CrVMo2O6 (space group R3, #146) / r2SCAN+U / field gradient Vzz (Cr): -0.68 ×10²¹ V/m² / field gradient's asymmetry (Cr): 0.00 / quadrupole coupling size (Cr): 2.45 MHz / highest NQR line (Cr): 1.23 MHz / field gradient Vzz (V): 7.36 ×10²¹ V/m² / field gradient's asymmetry (V): 0.00